First-principles data

FeBiO4 (I41md, No. 109), (1 0 0) slab by r2SCAN+U+rVV10 (remark: may be polar) -> surface formation energy 1.09 J/m²
Mo6AuLi11O24 (P1, No. 1), (1 -1 0) slab by r²SCAN -> surface formation energy 0.42 J/m²
TiBeB (P63/mmc), (11-28) surface by r²SCAN -> surface formation energy 3.16 J/m²
In4Mg3 (R-3, No. 148), (10-10) slab by r2SCAN+rVV10 -> surface formation energy 0.58 J/m²
sodium lanthanum titanate (Cmmm, No. 65), (0 1 0) slab by r²SCAN -> surface formation energy 1.16 J/m²
Rh5Si4 (P21/m, No. 11), (0 1 0) slab by r²SCAN -> surface formation energy 1.78 J/m²
ordered Hf0.4Zr0.2Ti0.4OsIrAl (C2, No. 5), (3 2 -1) slab by r²SCAN (remark: may be polar) -> surface formation energy 2.72 J/m²
Ir3Fe13 (P4/mmm, No. 123), (0 0 1) slab by r²SCAN -> surface formation energy 2.73 J/m²
L21 AlTaNi2, (3 3 1) slab, spin-unpolarized by r²SCAN -> surface formation energy 2.34 J/m²
ordered SnSe0.5S0.5 (R3m, No. 160), (01-15) slab by r2SCAN+rVV10 -> surface formation energy 0.35 J/m²
AlZn2Ni4Ge (I4/mmm, No. 139), (3 2 1) slab, spin-unpolarized by r²SCAN -> surface formation energy 1.62 J/m²
PdK2Si5S12 (I4/mcm, No. 140), (1 0 0) slab by r²SCAN -> surface formation energy 0.09 J/m²